{"compound": "hexagonal Cu1 Er3 S7 Si1", "space_group": "P6_3", "method": "r²SCAN", "Fröhlich α (electrons)": 1.45, "polaronic binding energy of a conduction electron [meV]": 46, "electron polaron mass [m₀]": 0.96, "valence-band Fröhlich constant": 1.86, "hole polaron stabilization energy [meV]": 59, "hole-polaron mass m_pol [m₀]": 1.6}